DFT results

Calculations on Lu3ScGa2Al2O12 in R3 with GGA-PBE (remark: doubtful) yield an average distance between Lu and its 6 nearest neighbours of 2.255 Å. With GGA-PBE, we obtain for LuScTaNbO8 in P2 (remark: doubtful) an average distance between Lu and its 6 nearest neighbours of 2.230 Å.